{"formula": "C5Si3TaTi", "sg": "P3m1", "case": "neutral carbon vacancy defect (v_{C}) (site 1 of 5), calculated in a cell of 40 atoms", "xc": "r2SCAN meta-GGA", "DOS within ~0.4 eV of EF [states/eV per atom]": 0.185}
{"formula": "BaFeP2Rh", "sg": "I-4m2", "xc": "MS1", "DOS within ~0.4 eV of EF [states/eV per atom]": 0.402}
{"formula": "Co9Ir", "sg": "P-6m2", "xc": "HISS", "remark": "doubtful: the run may have ended in a false, metastable or unconverged electronic or spin state", "DOS within ~0.4 eV of EF [states/eV per atom]": 0.269, "spin polarization ratio near the Fermi energy [%]": -12.45, "maximum site-projected spin moment [Bohr magnetons]": 2.286}
{"formula": "NbS4W", "sg": "P-6m2", "xc": "DFT-LDA", "DOS within ~0.4 eV of EF [states/eV per atom]": 0.378}
{"formula": "layered perovskite Sr2RuO4", "sg": "I4/mmm", "case": "Cl substituting for O (next to 1 Ru), 1 in 20", "xc": "HSE06 hybrid DFT", "DOS within ~0.4 eV of EF [states/eV per atom]": 0.282}
{"formula": "C5Ti3WZr", "sg": "R3m", "xc": "DFT (PBEsol)", "DOS within ~0.4 eV of EF [states/eV per atom]": 0.272}
{"formula": "MoReS6Ti", "case": "neutral molybdenum on the sulfur site (Mo_{S}) (next to 1 Re and 2 Ti) in a sheet, calculated in a cell of 27 atoms", "xc": "optB88-vdW", "DOS within ~0.4 eV of EF [states/eV per atom]": 0.159}
{"formula": "OSn", "case": "oxygen-site nitrogen (N_{O}) in a sheet, 12.5% N substitution", "xc": "DFT-LDA", "DOS within ~0.4 eV of EF [states/eV per atom]": 0.246}
{"formula": "Mo2Ta2W3", "sg": "C2/m", "case": "neutral molybdenum on the tungsten site (Mo_{W}) (8-fold site), calculated in a cell of 28 atoms", "xc": "DFT-LDA", "DOS within ~0.4 eV of EF [states/eV per atom]": 0.555}
{"formula": "Lu2NiGa", "sg": "P4/mmm", "xc": "r2SCAN meta-GGA", "DOS within ~0.4 eV of EF [states/eV per atom]": 0.506}
{"formula": "AlO4W", "sg": "Cmmm", "xc": "r2SCAN+SOC", "DOS within ~0.4 eV of EF [states/eV per atom]": 0.172}
{"formula": "Nb5Ru3", "sg": "P4/mmm", "case": "neutral niobium vacancy defect (v_{Nb}) (site 3 of 3), calculated in a cell of 32 atoms", "xc": "mBEEF", "DOS within ~0.4 eV of EF [states/eV per atom]": 0.980}
{"formula": "Ca2GaPd6", "sg": "C2/m", "case": "palladium-site copper (Cu_{Pd}) (11-fold site), substitution level 1/24", "xc": "DFT (PBEsol)", "DOS within ~0.4 eV of EF [states/eV per atom]": 0.390}
{"formula": "AgCaCu4", "sg": "I-4m2", "xc": "DFT-LDA", "DOS within ~0.4 eV of EF [states/eV per atom]": 0.428}
{"formula": "O3RuSr", "sg": "I4/mcm", "case": "strontium-site indium (In_{Sr}), substitution level 1/8", "xc": "vdW-DF", "DOS within ~0.4 eV of EF [states/eV per atom]": 0.565, "spin polarization ratio near the Fermi energy [%]": -21.97, "total spin moment per cell [Bohr magnetons]": 12.97, "maximum site-projected spin moment [Bohr magnetons]": 1.089}
{"formula": "Rh4Si2Y", "sg": "P42/mnm", "xc": "optB88-vdW", "DOS within ~0.4 eV of EF [states/eV per atom]": 0.650}
{"formula": "Hf2Sb", "sg": "I4/mmm", "xc": "r2SCAN meta-GGA", "DOS within ~0.4 eV of EF [states/eV per atom]": 0.669}
{"formula": "Al3Co2Rh", "sg": "P4/mmm", "case": "neutral rhodium vacancy defect (v_{Rh}), calculated in a cell of 24 atoms", "xc": "HSE06 hybrid DFT", "DOS within ~0.4 eV of EF [states/eV per atom]": 0.265, "spin polarization ratio near the Fermi energy [%]": 6.76, "total spin moment per cell [Bohr magnetons]": 5.248, "maximum site-projected spin moment [Bohr magnetons]": 1.161}
{"formula": "Rh2RuSc4Sn", "sg": "R-3m", "case": "neutral scandium vacancy defect (v_{Sc}) (11-fold site), calculated in a cell of 32 atoms", "xc": "DFT (PBEsol)", "DOS within ~0.4 eV of EF [states/eV per atom]": 0.551}
{"formula": "AgGa6Sn", "sg": "P4/mmm", "case": "neutral gallium on the silver site (Ga_{Ag}), calculated in a cell of 32 atoms", "xc": "r2SCAN+rVV10", "remark": "doubtful", "DOS within ~0.4 eV of EF [states/eV per atom]": 0.345}
{"formula": "K2O6RuSc", "sg": "Fm-3m", "case": "scandium-site lanthanum (La_{Sc}), substitution level 1/4", "xc": "HSE06 hybrid DFT", "remark": "doubtful: the cells may be in different spin or electronic states, so their differences needn't come from the stated change", "DOS within ~0.4 eV of EF [states/eV per atom]": 0.309}
{"formula": "Hf12In3Mg", "sg": "P4/mmm", "case": "hafnium-site zirconium (Zr_{Hf}) (site 4 of 5), 8.33% Zr substitution", "xc": "r2SCAN meta-GGA", "DOS within ~0.4 eV of EF [states/eV per atom]": 0.816}
{"formula": "MgSe5Sn4", "sg": "C2/m", "case": "selenium-site iodine (I_{Se}) (site 2 of 3), substitution level 1/15", "xc": "r2SCAN meta-GGA", "DOS within ~0.4 eV of EF [states/eV per atom]": 0.147}
{"formula": "ordered Zr0.2Ti0.8Fe", "sg": "P4/mmm", "xc": "HSE06 hybrid DFT", "DOS within ~0.4 eV of EF [states/eV per atom]": 0.154}
{"formula": "CuGe2La2Pd", "sg": "P-6m2", "case": "germanium-site silicon (Si_{Ge}) (next to 3 Pd), 25% Si substitution", "xc": "WC", "DOS within ~0.4 eV of EF [states/eV per atom]": 0.666}
{"formula": "Cu8ScSn3", "sg": "P3m1", "case": "neutral copper on the tin site (Cu_{Sn}) (next to 12 Cu, 1 Sc and 3 Sn), calculated in a cell of 36 atoms", "xc": "r2SCAN+SOC", "DOS within ~0.4 eV of EF [states/eV per atom]": 0.317}
{"formula": "gersdorffite (AsNiS)", "sg": "P213", "case": "neutral nickel vacancy defect (v_{Ni}), calculated in a cell of 24 atoms", "xc": "BEEF-vdW", "DOS within ~0.4 eV of EF [states/eV per atom]": 0.429}
{"formula": "Ca2Ge4Pt3Zr", "sg": "P-4m2", "xc": "HSE06 hybrid DFT", "DOS within ~0.4 eV of EF [states/eV per atom]": 0.354}
{"formula": "As4GeS3Y8", "sg": "R-3m", "case": "neutral sulfur vacancy defect (v_{S}), calculated in a cell of 32 atoms", "xc": "HSE06 hybrid DFT", "DOS within ~0.4 eV of EF [states/eV per atom]": 0.233}
{"formula": "Zr2WTi2C5", "sg": "R3m", "xc": "SOGGA", "DOS within ~0.4 eV of EF [states/eV per atom]": 0.263}
{"formula": "Ni2Si", "sg": "P-62m", "case": "Al substituting for Si (11-fold site), 1 in 9", "xc": "BEEF-vdW", "DOS within ~0.4 eV of EF [states/eV per atom]": 0.470}
{"formula": "AsLa2Te", "sg": "R-3m", "case": "arsenic-site lead (Pb_{As}), 14.3% Pb substitution", "xc": "DFT (PBEsol)", "DOS within ~0.4 eV of EF [states/eV per atom]": 0.413}